formula  system  functional  largest Cl-Ge-P angle [degrees]
gaseous GeCl4(PMe3)⁻  doublet, anion of: tetrachloro(trimethylphosphine)germanium  ωB97X-D3(BJ)  179